According to HSE06 hybrid DFT, tetragonal CaMgTe2 (P4/mmm) (remark: doubtful: it includes the strain energy of another functional's geometry) has an enthalpy of mixing ΔH_mix from the Fm-3m end members CaTe and MgTe of 55.98 meV per atom.